r2SCAN+rVV10 gives one H2 molecule in amorphous-phase La₂Si₂O₇ (at one cell's bottleneck, in a ring of 2 La, 3 Si and 5 O atoms, centred 1.76 Å from the nearest atom of the undisturbed glass, closest contact H to O 1.96 Å) (remark: a learned potential made the glass; a structure isn't fully relaxed; the top is approximate, as no saddle converged) a hopping distance for the barrier crossing of 3.2 Å, a maximum net displacement of a glass atom in the jump over the barrier of 0.4 Å, a hopping barrier for that one jump from its shallower minimum, using coarser settings of 0.60 eV and a ΔE‡ for that one hop from the deeper to the shallower site (coarser settings) of 0.65 eV.